DFT results

As$_2$O$_2$Cl$_6$ [No. 14] was studied in r2SCAN+rVV10, where its formation energy equals -0.84 eV per atom.

Within DFT (PBE), Mg$_2$PtCd intermetallic [No. 225] is found to have a formation energy of -0.49 eV per atom.

When WOCl3 (phase not stated) is measured, the formation enthalpy is -694.1 kJ/mol (single crystal). WOCl$_3$ [No. 44] was studied in r2SCAN+rVV10, where its formation energy equals -1.48 eV per atom.

Within r2SCAN meta-GGA, the calcium magnesium titanium oxide CaMgTi$_2$O$_6$ [No. 146] is found to have a formation energy of -3.31 eV per atom.

Within r2SCAN+rVV10, the potassium beryllium fluoride KBeF$_3$ [No. 36] is found to have a formation energy of -3.40 eV per atom.

VBO$_4$ [No. 82] was studied in r2SCAN+rVV10, where its formation energy equals -2.50 eV per atom.

YRu3B2 [P6/mmm] was studied in DFT (PBEsol), where its formation energy equals -0.47 eV per atom.

the copper scandium telluride CuScTe$_2$ [No. 156] was studied in r2SCAN meta-GGA, where its formation energy equals -0.90 eV per atom.